Calculated properties

AgGaTeSe in I2₁2₁2₁, orthorhombic by r²SCAN+rVV10 => formation energy -0.39 eV/atom
Li2Ca3Zn2P4 in C2/m by r²SCAN+rVV10 => formation energy -0.98 eV/atom
AlTi₄N₃ MAX phase by DFT (r2SCAN) => formation energy -1.65 eV/atom
NiAs-type vanadium monophosphide by r²SCAN+rVV10 => formation energy -0.93 eV/atom [expt.: formation enthalpy -255.2 kJ/mol (298 K)]
KBaAsO₄ in Pnma, orthorhombic by DFT (r2SCAN) => formation energy -2.29 eV/atom
Na₂CdSiO₄ in I4̄2m, tetragonal by DFT (r2SCAN) => formation energy -2.19 eV/atom
Ti3PtC2 in P63/mmc by DFT (r2SCAN) => formation energy -0.96 eV/atom
CaPbTe2 in R-3m by optB86b-vdW => formation energy -1.03 eV/atom
Dy3S2Cl5 in Pnma by r²SCAN+rVV10 => formation energy -2.63 eV/atom
Ba₂₄Zr₅WO₃₆ in P3̄, trigonal by HSEsol => formation energy -2.93 eV/atom
Hg₁₃Cd₂ in R3̄m, rhombohedral by r²SCAN+rVV10 => formation energy 0.04 eV/atom
Bi₇FeSb₂₄Se₄₈ in Cm, monoclinic by r²SCAN+rVV10 => formation energy -0.29 eV/atom
Hf₃Co₈Cu in R3m, rhombohedral by DFT (r2SCAN) => formation energy -0.20 eV/atom
NiTi₈Sn₇F₄₈ in Fm3̄m, cubic by PBE0 => formation energy -3.11 eV/atom
Cd24Zn7CoO32 in Cm by DFT (r2SCAN) => formation energy -1.27 eV/atom
wurtzite zinc telluride in P6₃mc, hexagonal by hybrid DFT (HSE06) => formation energy -0.61 eV/atom [expt.: ZnTe (F-43m): formation enthalpy -28.5 kcal/mol (298 K)]
gamma-In2Se3 in P61 by r²SCANh => formation energy -0.73 eV/atom [expt.: In2Se3 (hexagonal): formation enthalpy -343 kJ/mol]
HfNbC2 in R-3m by DFT (r2SCAN) => formation energy -0.89 eV/atom
Ag₈In₈Te₁₅Br in C2, monoclinic by HSEsol => formation energy -0.35 eV/atom
VMo12Si23 in P1 by DFT (r2SCAN) => formation energy -0.41 eV/atom
CoCd₄In₇Sn₄As₁₆ in I4̄, tetragonal by r²SCAN+rVV10 => formation energy -0.22 eV/atom
Pr₂ScSi₂ in P4/mbm, tetragonal by DFT (r2SCAN) => formation energy -0.76 eV/atom
GaAl₂Te₃ in C2/m, monoclinic by DFT (r2SCAN) => formation energy -0.47 eV/atom
CuMg5O6 in C2/m by DFT (r2SCAN) => formation energy -2.56 eV/atom